Task: estimate the SCAN result for monoclinic SiI₃ (space group No. 12) (on the lattice of SiBr3).
Answer: calculated energy band gap 2.57 eV

Task: estimate the DFT (LDA) result for trigonal Sc₂Ge₂Te₅ (space group No. 164) (+2.4% biaxial strain in the (0001) plane).
Answer: calculated energy band gap 0.73 eV

Q: What does DFT-PBEsol give for orthorhombic SnSi₂Ge₃ (space group No. 44)?
A: The calculated energy band gap is 0.19 eV.

Q: What does HSE06@PBE give for Mg4SSe3 (space group Pm) (-3.6% uniaxial strain along [001])?
A: The calculated energy band gap is 3.64 eV.

Task: estimate the WC result for Ti2NbTa2C5 (space group R3m).
Answer: calculated energy band gap 0.00 eV

Task: estimate the DFT-PBE result for CoSnS3 (space group R3c) (spins ferromagnetic).
Answer: calculated energy band gap 0.00 eV

Task: estimate the revPBE result for orthorhombic bismuth niobium selenide BiNbSe₄ (space group No. 65).
Answer: calculated energy band gap 0.00 eV

Q: What does DFT-PBEsol give for a sheet of ordered Sn₀.₅Ge₀.₅Se₂ (+1.2% biaxial strain in its plane)?
A: The calculated energy band gap is 0.29 eV.

Q: What does DFT-PBE give for a sheet of BiSbS₃ (+1.5% uniaxial strain in its plane, at right angles to a shortest lattice vector)?
A: The calculated energy band gap is 0.76 eV.

Task: estimate the DFT-HSE06 result for Al2PSb (space group R3m).
Answer: calculated energy band gap 1.11 eV

Task: estimate the DFT (LDA) result for orthorhombic ordered SnS₀.₄Se₀.₄Te₀.₂ (space group No. 44) (+0.75% biaxial strain in the (010) plane).
Answer: calculated energy band gap 0.00 eV

Q: What does DFT-HSE06 give for Si4C3Ge (space group P63mc) (-3% uniaxial strain along [0001])?
A: The calculated energy band gap is 0.42 eV.